Simulation summary

We ran r2SCAN meta-GGA on Al8Ga3La3 (space group Immm, No. 71) and found that its lattice constant a is 4.468 Å, its lattice constant b is 10.20 Å and its lattice parameter c is 12.92 Å.
We ran PBEsol+DMFT on the (100) surface of LaTiO3 (space group C2/m) (13.1 Å film) and found that its largest lasting magnetic moment of any d shell in the paramagnetic regime is 0.159 Bohr magnetons, its largest instantaneous d-electron local moment is 1.276 Bohr magnetons and its quasi-particle mass in units of the bare band mass is 1.247.
We ran r2SCAN meta-GGA on Cd3BeS2Te2 (space group R3m, No. 160) and found that its calculated band gap is 0.58 eV.
When the (110) surface of Co3PdNi2 (space group P4/mmm) (3.5 Å film) is calculated with DFT (PBEsol), the near-Fermi-level density of states (DOS, window half-width ≈ 0.2 eV) is 1.352 states/eV per atom, the spin polarisation near the Fermi level is -76.78 % and the maximum local spin moment is 1.957 Bohr magnetons.
We ran HSE06+D3 on InAlSi2S6 (space group P312, No. 149) and found that its volume per atom is 21.1 Å3/atom.
Measurements on undoped ZnSe0.5Te0.5 (alloy, F-43m) find a band gap of 2.3 eV. We ran HSE06 hybrid DFT on the Sb_Se defect (site 2 of 2) in Zn2SeTe (space group Pmm2, No. 25) (substitution level 1/6) and found that its calculated largest energy gap near the Fermi level is 1.319 eV and its calculated energy of the lowest unoccupied state relative to the highest occupied state is 0.000 eV.
When Cd3Zn3Hg4S6Te4 (space group Cm, No. 8) is calculated with SevenNet-0 (machine-learned potential), the bulk modulus B_0 is 44 GPa.
We ran PET-MAD-S 1.6 (machine-learned potential) on the V_Zn⁰ defect (4-fold site) in Ga4Zn3PdBa2 (space group P-4m2, No. 115) (pure-element reservoirs, 30-atom supercell) and found that its energy of formation is 0.92 eV.
When the Sb_Si defect in Al3SrSi (space group I4mm, No. 107) (substitution level 1/5) is calculated with DFT-LDA (remark: doubtful: it includes the strain energy of another functional's geometry), the substitutional energy is 0.26 eV.
When the W_Mo defect in Mo2CaO4 (space group Imma, No. 74) (substitution level 1/8) is calculated with LDA+U, the net μ_spin per cell is 0.088 Bohr magnetons and the maximum local spin moment is 1.522 Bohr magnetons.
We ran r2SCAN meta-GGA on the V_Sn⁰ defect in Hf3C2Sn MAX phase (supercell of 36 atoms) and found that its near-Fermi-level density of states (DOS, window half-width ≈ 0.4 eV) is 0.312 states/eV per atom.
When V2Fe (space group P-3m1) is calculated with DFT (PBEsol), the near-Fermi-level density of states (DOS, window half-width ≈ 0.2 eV) is 0.593 states/eV per atom, the G_VRH is 103.7 GPa, the aggregate Young's modulus Y (VRH) is 272.2 GPa, the elastic stiffness c11 is 373.6 GPa, the elastic stiffness c12 is 164.0 GPa and the elastic stiffness c13 is 190.0 GPa.